Computed values

LDA gives neutral As_Al (site 2 of 6) in Al6Sb5As in Pm (24-atom cell, chemical potentials of the pure elements) (remark: doubtful: it includes the strain energy of another functional's geometry) a formation energy E_f of 1.48 eV.
PBE predicts that neutral Ir_W in IrWO5 in Amm2 (28-atom cell, chemical potentials of the pure elements) has a formation energy E_f of 5.18 eV.